DFT results

Formula; Symmetry; Theory; Volume [Å3/atom]
Au4MgSc3; R-3m; r2SCAN; 19.0
Pd8FeCr2; C2/m; r2SCAN; 14.6
C13H10BrN3; P21; r2SCAN+rVV10; 10.0
AlAg2Zr2; Cmmm; r2SCAN; 19.6